## PbS₆Sr₂U in R3
r2SCAN shifted to the HSE06 gap+SOC results
refractive index at 589 nm (across c): 3.15
refractive index at 589 nm (along c): 3.28